Calculated properties

* CN overlayer on NiSi(010) (mixed Ni/Si termination, b < a < c), 1.16 nm² surface supercell: rev-vdW-DF2 (remark: not checked against measurements) adlayer formation energy per adsorbate at 0.9 nm⁻², from CH4(g), NH3(g) and H2(g) 2.06 eV, adlayer formation energy per adsorbate at 5.2 nm⁻², from CH4(g), NH3(g) and H2(g) 2.12 eV, adlayer formation energy per adsorbate at 6.9 nm⁻², from CH4(g), NH3(g) and H2(g) 2.27 eV, adlayer formation energy per adsorbate at 7.8 nm⁻², from CH4(g), NH3(g) and H2(g) 2.44 eV
* (112) facet of tetragonal MoSi2, Si-terminated, with adsorbed SiCl, 1.24 nm² surface supercell: r2SCAN+rVV10//rev-vdW-DF2 (remark: not checked against measurements; the surface itself rearranges; may be far too high, as forms that rebuild the surface were set aside) adlayer formation energy per adsorbate at 4.8 nm⁻², from SiH4(g), HCl(g) and H2(g) -1.22 eV, adlayer formation energy per adsorbate at 6.5 nm⁻², from SiH4(g), HCl(g) and H2(g) -1.19 eV